Computed values

Compound	Symmetry	Case	Method	Remark	Result	lab value
SZn	-	V_S-mediated Cl_S diffusion, zinc-blende, q = +1	RPA+ on HSE06's orbitals	this method missed its lab check	migration energy Em for 3D transport 3.04 eV	-
wurtzite CdSe	-	substitutional Ta impurity at the Cd site, at the defect's most favorable μ limit	r²SCAN+rVV10 with HSE06 band edges	further charges may be stable	formation energy for EF in the middle of the band gap 1.34 eV	-
aragonite CaCO3	Pnma	interstitial Ca	HSE06	further charges may be stable	(+2/0) defect level above the top of the valence band 3.87 eV; (+2/0) defect level below the bottom of the conduction band 2.35 eV	-
Si	-	Bi substitutional	HSE06	-	(+1/0) defect level above the top of the valence band 1.10 eV; donor ionization energy (+1/0) 0.04 eV	Si (Fd-3m): defect level below the conduction band = 69 meV (for Bi, donor ground state), defect level below the conduction band = 0.069 eV (for Bi, donor, ground state)
orthorhombic CoSiTa (210) surface	Pnma	outermost layer Si, subsurface Ta	r²SCAN	-	electron work function 4.67 eV	-
monoclinic I6InPa	C2/m	-	r²SCAN+rVV10	-	E_above_hull 22 meV atom⁻¹; cohesive energy 3.18 eV atom⁻¹; ρ_calc 5.09 g/cm³; formation energy per atom including spin-orbit coupling -0.909 eV atom⁻¹	-
ErPO4	I41/amd	Ca on Er's site	r²SCAN with HSE06 band edges	further charges may be stable	300 K emission peak width (FWHM) for capture of a CBM electron by the 0 charge state 0.77 eV	-
triclinic Cr2CuO6 (010) surface	P-1	outermost layer half a layer of Cu, subsurface O	r²SCAN	-	γ_surf 0.37 J/m^2	-
Y2Mo3O12	P-421m	Mo on Y's site	r²SCAN with HSE06 band edges	-	ZPL of the conduction-band-to-defect transition (initial charge state +2) 3.03 eV; reorganisation energy λ for electron capture by a centre of charge +2 0.66 eV; mean energy of the phonons coupled to electron capture by a center of charge +2 96 meV; lower-bound Huang-Rhys factor for capture of an electron by the defect with charge +2 6.9; classical electron capture barrier ΔEb (initial charge +2) 2.10 eV; emission peak energy for radiative electron capture in charge state +2 2.37 eV	-
orthorhombic H10Mg3Rb4	Cmce	substitutional K impurity at the Rb site, 8f (0, 0.04, 0.36)	r²SCAN with HSE06 band edges	-	(+2/0) defect level above the top of the valence band 1.43 eV; (+2/0) defect level below the bottom of the conduction band 3.04 eV	-
orthorhombic BiLiSr (101) surface	Pnma	outermost layer Bi, subsurface 2 Sr, from the bulk band edges	HSE06	-	ionization potential 3.11 eV	-
orthorhombic Gd5La3O12 (011) surface	I212121	outermost layer GdO2, subsurface O and 2 La and, on the other side, outermost layer GdO2, subsurface LaGdO2	r²SCAN	-	mean surface excess energy per unit area 1.08 J/m^2; occupied surface-state level above the bulk VBM 0.22 eV; unoccupied surface-state depth (Ec − Ess) 0.59 eV; directionally averaged mean tensile surface stress f 0.3 N/m	-